DFT results

Q: What does r2SCAN give for CrAl3Ga (space group R-3m) (remark: doubtful: the cell and its end members may not have kept one structure)?
A: The energy of mixing from CrGa4 and CrAl4 in the Im-3m structure is -8.225 meV/atom.

Q: What does r2SCAN give for CrAlGa3 (space group R-3m, no. 166) (remark: doubtful: the cell and its end members may not have kept one structure)?
A: The energy of mixing from CrGa4 and CrAl4 in the Im-3m structure is -9.409 meV/atom.